Computed values

Calculations on β-magnesium chloride (P-3m1, trigonal) (600 K) with r2SCAN+rVV10 yield a frequency below which heat is carried (50%) of 85 cm-1 and a frequency below which heat is carried (90%) of 176 cm-1.

With r2SCAN meta-GGA, we obtain for triclinic Li$_{3}$BP$_{2}$O$_{8}$ (P-1, triclinic) (300 K) a frequency below which heat is carried (50%) of 69 cm-1 and a frequency below which heat is carried (90%) of 258 cm-1.